At the PET-OMAD-S+D3(BJ) (machine-learned potential) level, Li2TiCl6 (space group P-31m) shows a bulk modulus B0 of 22 GPa.
At the r²SCAN level, CaLaGaGe (space group Amm2) (on the lattice of CaLaGaSi) shows a bulk modulus B0 of 59 GPa.
At the HSE12 level, the Y-Au-Pt compound Y2AuPt3 (space group P4mm, No. 99) shows a bulk modulus B0 of 123 GPa.
At the r²SCAN level, CaNiGe2 (space group Cmcm) shows a bulk modulus B0 of 85 GPa.